The etch step H2O2(g) → H2O (near the surface, with no covalent bond to it) + O (on the site's own Si and its neighbour H), with the surface's Si-H (the named bond) parted (the first reaction of H2O2 near the Si-H end group's bond of (*Si)(*SiH)2SiH) on Si(110), with one H on each top Si atom (1.25 nm² cell) was studied in transition-state theory on rev-vdW-DF2//r2SCAN+rVV10 (remark: r2SCAN+rVV10 missed its lab check on barriers; another bond may react more easily), where its log10 of the rate of crossing the barrier in s⁻¹ (from the gas at 1 Torr, per free site, 25 °C) equals -3.5, its log10 of the rate of crossing the barrier in s⁻¹ (from the gas at 1 Torr, per free site, 250 °C) equals -0.6, its log10 of the rate of crossing the barrier in s⁻¹ (from the gas at 1 Torr, per free site, 600 °C) equals 1.2, its log10 of the rate constant of crossing the barrier in s⁻¹ (from the adsorbed state, 25 °C) equals 2.6 and its log10 of the rate constant of crossing the barrier in s⁻¹ (from the adsorbed state, 250 °C) equals 6.6.
Within rev-vdW-DF2, Co(iPr-dad)2 adsorbed on Si-terminated CoSi2(111) precovered with 6.1 H per nm² (1.49 nm² cell, iPr-dad: 1,4-diisopropyl-1,4-diazabutadiene) (remark: this method missed its lab check on clean surfaces) is found to have an adsorption energy (negative if bound) of -1.33 eV and a change in adsorption energy from the clean surface (positive if weaker) of 0.17 eV.